Computed values

1. Na2HgPdF6 (space group P1): hybrid DFT (HSE06) calculated band gap 3.37 eV
2. orthorhombic CuPd5Ti6 (space group #71): DFT (r2SCAN) unscreened plasma frequency 4.15 eV, root mean square (RMS) electron velocity on the Fermi surface 3.54 ×10⁵ m/s, ρ·λ 10.8 ×10⁻¹⁶ Ω m², minimum plasma energy ħω_p 3.61 eV, largest intraband plasma frequency 4.90 eV, resistivity scaling figure of merit ρλ for the best axis 8.31 ×10⁻¹⁶ Ω m²
3. CaHPO3·H2O (space group P21/c): r2SCAN + SOC valence-band spin splitting 0.00 meV, valence-band linear Rashba/Dresselhaus spin-splitting coefficient 0.00 eV Å, conduction-band spin splitting Δc 0.00 meV, linear spin-splitting coefficient of the conduction band 0.00 eV Å
4. orthorhombic Ba3GeTe4 (space group #31): r2SCAN+rVV10 CBM effective mass 0.48 m_0